Calculated properties

[LDA] NiPS₃ (C2/m), +0.75% biaxial strain in the (001) plane: theoretical band gap = 0.36 eV [lab value: unstrained NiPS3 (monoclinic, C2/m): optical gap 1.6 eV]
[LDA] MnCrAl₂ (Fm3̄m), on the lattice of MnCrGa2 (remark: without LO-TO splitting): top optical phonon = 356 cm⁻¹